{"formula": "Sn3TeSe3", "sg": "P2_1/m", "xc": "r2SCAN+rVV10", "Te 5p-band center vs. EF (occupied states) [eV]": -3.01, "n(Se 4p) per atom summed over filled states": 4.5, "Se 4p-band center vs. EF (occupied states) [eV]": -2.92}
{"formula": "CaMg14VO16", "sg": "P4/mmm", "xc": "r2SCAN+U", "Vzz(Ca) [×10²¹ V/m²]": -3.97, "Ca-site field-gradient asymmetry parameter": 0.00, "unsigned quadrupole coupling constant (QCC) of Ca [MHz]": 3.91, "highest-frequency Ca NQR line [MHz]": 0.838, "Vzz(V) [×10²¹ V/m²]": 0.147, "V-site field-gradient asymmetry parameter": 0.04}
{"formula": "Ti3S", "sg": "I-4", "xc": "r²SCAN", "free-carrier plasma frequency [eV]": 1.64, "rms band velocity at the Fermi level [×10⁵ m/s]": 1.35, "product of electrical resistivity ρ and carrier mean free path λ [×10⁻¹⁶ Ω m²]": 27.2, "min. plasma freq. [eV]": 1.41, "largest principal value of ωp [eV]": 1.74, "best-axis ρλ [×10⁻¹⁶ Ω m²]": 24.6}
{"formula": "Co5Pt", "sg": "Cmmm", "xc": "r²SCAN", "magnetization [T]": 1.64, "spin polarization of the density of states at the Fermi level [%]": -63}